LDA gives a sheet of InGaSeTe (P3m1) (1 layer) (remark: doubtful) an ionization potential (IP) of 5.51 eV.
HSE06 gives cubic InNiPdY(110) surface (F-43m) (slab thickness = 9.3 Å) a N(E) within ~0.2 eV of E<sub>F</sub> of 0.453 states/eV per atom.